Crystal  Space group  Method  Remark  Alloy formation enthalpy from the F$\bar{4}$3m parent compounds TiMn$_4$Al and TiMn$_4$Ga [meV atom⁻¹]
GaAlMn$_8$Ti$_2$  #115  vdW-DF2  doubtful: it includes the strain energy of another functional's geometry  -0.361